Computed values

ωB97M-V//ωB97X-D3(BJ) run on gaseous YMe2, name: dimethylyttrium finished: Y 5s contribution to the orbital occupied by the extra electron at the optimized anion geometry = 61 %, Y 4d contribution to the orbital occupied by the extra electron at the optimized anion geometry = 16 %, fraction of the relaxed anion's excess-electron orbital outside the occupied free-atom shells = 18 %, √⟨r²⟩ of the excess-electron orbital at the anion's equilibrium structure = 2.7 Å
r2SCAN+rVV10 run on NH3 on the α-cristobalite SiO2(101) facet with 4.9 F atoms per nm², undissociated, 0.61 molecules/nm² finished: shortest non-bonded adsorbate N to surface Si distance = 3.23 Å, largest change in N-H bond length on adsorption = 0.002 Å
RPBE//PBE0-D3(BJ) run on gas-phase reaction WOBr → WBr + O (remark: not checked against measurements) finished: reaction enthalpy at 298 K = 734.2 kJ mol⁻¹
binary-encounter-Bethe (BEB) theory on Hartree-Fock orbitals with an ωB97M-V threshold run on gaseous WOF4(OMe2), name: (dimethyl ether)tetrafluorooxotungsten (remark: not checked against measurements; Hartree-Fock's electronic state may differ from DFT's) finished: total ionization cross section at an incident electron energy of 12 eV = 0.0335 Å², total ionization cross section at an incident electron energy of 15 eV = 0.250 Å², total ionization cross section at an incident electron energy of 20 eV = 1.87 Å², total ionization cross section at an incident electron energy of 30 eV = 6.53 Å², total ionization cross section at an incident electron energy of 50 eV = 11.6 Å², total ionization cross section at an incident electron energy of 70 eV = 13.6 Å²